Calculated properties

diamond cubic Si (space group Fd-3m), S on Si's site next to Sn on Si's site, charge +1, spin 1/2, about C3v symmetry, nucleus: Sn with 3 Si at 2.53 Å and 1 S at 2.65 Å, part of the defect, 4.03 Å from the atom with the most spin
functional: HSE06
remark: probably depends on the cell's size; the isotropic part lacks core polarization
principal ¹¹⁹Sn hyperfine coupling constant of smallest magnitude: 40.3 MHz
intermediate-magnitude principal value of the ¹¹⁹Sn hyperfine tensor: 40.3 MHz
largest-magnitude ¹¹⁹Sn A-tensor principal component: -122 MHz

rutile SnO<sub>2</sub> (space group P4<sub>2</sub>/mnm, tetragonal), niobium–indium defect pair (NbSn–InSn), charge +1, spin 1/2, about Cs symmetry, nucleus: Sn with 6 O at 2.06 to 2.08 Å, 3.7 Å from the atom with the most spin
functional: HSE06
remark: the isotropic part lacks core polarization
principal ¹¹⁹Sn hyperfine coupling constant of smallest magnitude: 11.0 MHz
intermediate-magnitude principal value of the ¹¹⁹Sn hyperfine tensor: 12.2 MHz
largest-magnitude ¹¹⁹Sn A-tensor principal component: 12.6 MHz

monoclinic ZrO2 (space group P21/c), Sn on Zr's site, charge -1, spin 1/2, about C1 symmetry, nucleus: Sn with 6 O at 2.07 to 2.37 Å, part of the defect and with the most spin
functional: HSE06
remark: this charge is never the stable one; the isotropic part lacks core polarization
principal ¹¹⁹Sn hyperfine coupling constant of smallest magnitude: -24830 MHz
intermediate-magnitude principal value of the ¹¹⁹Sn hyperfine tensor: -24839 MHz
largest-magnitude ¹¹⁹Sn A-tensor principal component: -25031 MHz

beta-Ga<sub>2</sub>O<sub>3</sub>, tin–lithium defect pair (SnGa–LiGa), charge +1, spin 1, on the Ga site with 4 O at a mean 1.84 Å and the Ga site with 6 O at a mean 2.00 Å, about Cs symmetry, nucleus: Sn with 6 O at 2.01 to 2.12 Å, part of the defect, 4.49 Å from the atom with the most spin
functional: HSE06
remark: the isotropic part lacks core polarization
principal ¹¹⁹Sn hyperfine coupling constant of smallest magnitude: 3.71 MHz
intermediate-magnitude principal value of the ¹¹⁹Sn hyperfine tensor: 4.20 MHz
largest-magnitude ¹¹⁹Sn A-tensor principal component: 4.28 MHz